First-principles data

Task: estimate the PBE result for NaBiF2Br2 (P4mm) (-1% biaxial strain in the (001) plane).
Answer: wavenumber of the lowest-lying optical phonon at the Brillouin zone centre (negative if imaginary) -32.31 cm-1

Q: What does PBE give for a 2D sheet of GeSe (-1% in-plane biaxial strain)?
A: The wavenumber of the lowest-lying optical phonon at the Brillouin zone centre (negative if imaginary) is 74.66 cm-1.